First-principles data

* WNi2Au in P4/mmm, on the lattice of WNi2Cu: HSE12+SOC density of electronic states g(E) within roughly 0.2 eV on either side of the Fermi level 0.322 states/eV per atom, average electron speed at the Fermi level 7.020 10⁵ m/s
* TaGa$_2$Al$_3$ in #115: PBEsol density of electronic states g(E) within roughly 0.2 eV on either side of the Fermi level 0.450 states/eV per atom
* V$_4$GaGeC$_2$ in #187: HSE06 density of electronic states g(E) within roughly 0.2 eV on either side of the Fermi level 0.309 states/eV per atom
* GaBiSe$_4$ in #65: PBEsol density of electronic states g(E) within roughly 0.2 eV on either side of the Fermi level 0.815 states/eV per atom
* TiRhPdCu in #47, at the lattice parameters of ZrRhPdCu: LDA density of electronic states g(E) within roughly 0.2 eV on either side of the Fermi level 0.331 states/eV per atom, average electron speed at the Fermi level 2.850 10⁵ m/s
* MnFe$_2$Si in #225, +1.5% [001] uniaxial strain: MS0 density of electronic states g(E) within roughly 0.2 eV on either side of the Fermi level 0.358 states/eV per atom, average electron speed at the Fermi level 2.153 10⁵ m/s, spin polarization near E$_F$ 99.99 %, highest spin magnetic moment among all atomic sites 2.449 μ_B, E$_{strain}$ -22.96 meV per atom, uniaxial stress (tension positive) -7.516 GPa
* ScAsTe in P4/nmm: AM05 density of electronic states g(E) within roughly 0.2 eV on either side of the Fermi level 0.349 states/eV per atom
* LaRu2Si2N in I4/mmm, +1.5% uniaxial strain along [110]: HSE06 density of electronic states g(E) within roughly 0.2 eV on either side of the Fermi level 0.122 states/eV per atom, E$_{strain}$ 2.326 meV per atom, uniaxial stress (tension positive) 3.082 GPa
* MgIr$_2$Sn$_2$ in #164: OFR2 density of electronic states g(E) within roughly 0.2 eV on either side of the Fermi level 0.392 states/eV per atom
* MnP-type NiGe, +1.5% [010] uniaxial strain: PBEsol density of electronic states g(E) within roughly 0.2 eV on either side of the Fermi level 0.303 states/eV per atom, uniaxial stress (tension positive) 1.373 GPa
* TiPd$_2$ in #139, -3% [001] uniaxial strain: SOGGA11 density of electronic states g(E) within roughly 0.2 eV on either side of the Fermi level 0.741 states/eV per atom, average electron speed at the Fermi level 3.036 10⁵ m/s, E$_{strain}$ 5.907 meV per atom, uniaxial stress (tension positive) -3.984 GPa
* SnSe in #156: r²SCAN+rVV10 density of electronic states g(E) within roughly 0.2 eV on either side of the Fermi level 0.042 states/eV per atom
* AgCuCl$_6$ in #149: r²SCAN density of electronic states g(E) within roughly 0.2 eV on either side of the Fermi level 0.880 states/eV per atom
* ordered Nb$_{0.5}$Ta$_{0.5}$Mo$_2$ in #65: LDA density of electronic states g(E) within roughly 0.2 eV on either side of the Fermi level 0.457 states/eV per atom
* BaHgSbH in P4/nmm: r²SCAN density of electronic states g(E) within roughly 0.2 eV on either side of the Fermi level 0.176 states/eV per atom
* TiTaMg$_2$ in #123: PBEsol density of electronic states g(E) within roughly 0.2 eV on either side of the Fermi level 1.089 states/eV per atom, average electron speed at the Fermi level 2.856 10⁵ m/s, spin polarization near E$_F$ 1.03 %, single-crystal elastic constant C11 135.7 GPa, single-crystal elastic constant C12 72.99 GPa, single-crystal elastic constant C13 58.22 GPa
* Nb$_2$C in #58: r²SCAN density of electronic states g(E) within roughly 0.2 eV on either side of the Fermi level 0.395 states/eV per atom, Drude plasma energy ħω_p averaged over directions 3.807 eV, orientation-averaged ρλ product 16.04 10⁻¹⁶ Ω m², E − E(P-3m1) 0.33 meV per atom
* NbV2 in Fd-3m: rMS-RPBEl density of electronic states g(E) within roughly 0.2 eV on either side of the Fermi level 1.485 states/eV per atom
* VCoSi in #189: HLE17 density of electronic states g(E) within roughly 0.2 eV on either side of the Fermi level 0.514 states/eV per atom, spin polarization near E$_F$ 20.91 %, highest spin magnetic moment among all atomic sites 1.893 μ_B
* YPd2As2 in P-3m1: HSE06 density of electronic states g(E) within roughly 0.2 eV on either side of the Fermi level 0.535 states/eV per atom, polycrystalline shear modulus in the Voigt-Reuss-Hill approximation 37.27 GPa, Hill-averaged Young's modulus 100.2 GPa, single-crystal elastic constant C11 160.5 GPa, single-crystal elastic constant C12 82.86 GPa, single-crystal elastic constant C13 81.16 GPa
* BaRuP in P4/nmm: HSE06 density of electronic states g(E) within roughly 0.2 eV on either side of the Fermi level 0.452 states/eV per atom, polycrystalline shear modulus in the Voigt-Reuss-Hill approximation 21.68 GPa, Hill-averaged Young's modulus 55.22 GPa, single-crystal elastic constant C11 148.0 GPa, single-crystal elastic constant C12 36.61 GPa, single-crystal elastic constant C13 10.90 GPa
* NbNi4Ga in C2/m, -1% biaxial strain in the (010) plane: LDA density of electronic states g(E) within roughly 0.2 eV on either side of the Fermi level 0.632 states/eV per atom
* TiSi$_2$Se$_6$ in #162: MS1 density of electronic states g(E) within roughly 0.2 eV on either side of the Fermi level 0.195 states/eV per atom
* PdAs$_2$ in #58: optB88-vdW density of electronic states g(E) within roughly 0.2 eV on either side of the Fermi level 0.376 states/eV per atom
* Ti3V in Cmcm: r²SCAN density of electronic states g(E) within roughly 0.2 eV on either side of the Fermi level 1.098 states/eV per atom
* AgAuSn8 in C222: vdW-DF-cx density of electronic states g(E) within roughly 0.2 eV on either side of the Fermi level 0.464 states/eV per atom
* CaCu5Si in P4/mmm: SCAN density of electronic states g(E) within roughly 0.2 eV on either side of the Fermi level 0.247 states/eV per atom
* TaCrC in #156, (11-20) biaxial strain, ε = +1.5%: optB88-vdW density of electronic states g(E) within roughly 0.2 eV on either side of the Fermi level 0.469 states/eV per atom, average electron speed at the Fermi level 3.760 10⁵ m/s
* CuAu$_2$In in #123, at the lattice parameters of PdAu$_2$In: MGGAC density of electronic states g(E) within roughly 0.2 eV on either side of the Fermi level 0.290 states/eV per atom, average electron speed at the Fermi level 12.33 10⁵ m/s
* Ti$_2$ZnSi in #123: r²SCAN+SOC density of electronic states g(E) within roughly 0.2 eV on either side of the Fermi level 0.601 states/eV per atom, average electron speed at the Fermi level 3.998 10⁵ m/s
* PtPdAgSi in #99: M06-SX density of electronic states g(E) within roughly 0.2 eV on either side of the Fermi level 0.175 states/eV per atom, average electron speed at the Fermi level 11.58 10⁵ m/s
* Hf$_3$S$_4$Te$_2$ in #164: r²SCAN+rVV10 density of electronic states g(E) within roughly 0.2 eV on either side of the Fermi level 0.194 states/eV per atom, polycrystalline shear modulus in the Voigt-Reuss-Hill approximation 22.44 GPa, Hill-averaged Young's modulus 54.76 GPa, single-crystal elastic constant C11 114.2 GPa, single-crystal elastic constant C12 20.98 GPa, single-crystal elastic constant C13 8.97 GPa